Computed values

| Crystal | Space group | Method | Modulus of rigidity [GPa] | Young's modulus of elasticity [GPa] | experiment |
|---|---|---|---|---|---|
| VAsO4 | P2_1/c, monoclinic | r2SCAN+U | 37 | 96 | - |
| ScTaMn4 | F-43m | LDA | 65 | 178 | - |
| Sc7Zr2S11 | C2/m, monoclinic | r2SCAN+rVV10 | 61 | 151 | - |
| NiNbO4 | C2/m, monoclinic | r2SCAN | 49 | 135 | - |
| Ta2W2O9 | C2/m | r2SCAN+U | 54 | 148 | - |
| PdAu2 | Immm, orthorhombic | MS2 | 44 | 123 | - |
| CdSn5Sb2 | I-42m, tetragonal | r2SCAN+rVV10 | 17 | 45 | - |
| VCr3Si8 | P4/mmm, tetragonal | r2SCAN | 175.6 | 410 | - |
| Mg2HfV2O6 | Pnma, orthorhombic | r2SCAN+U | 95 | 237 | - |
| Ca4V3O7 | R-3m, rhombohedral | r2SCAN+U | 96 | 236 | - |
| W9Se13S17 | P1, triclinic | r2SCAN+rVV10 | 17 | 44 | - |
| Li7MgMn6S7Br7 | P3, trigonal | r2SCAN+U+rVV10 | 12 | 32 | - |
| θ-tantalum nitride | P-6m2, hexagonal | r2SCAN | 258 | 625 | TaN (hcp): Young's modulus = 575.6 GPa |
| Cs2KMg3P3 | P4/nmm | r2SCAN+rVV10 | 21 | 52 | - |
| Na2Hf4V3N9 | C2/m, monoclinic | r2SCAN | 158 | 374 | - |
| GeRuO4 | I4_1md, tetragonal | r2SCAN | 134 | 344 | - |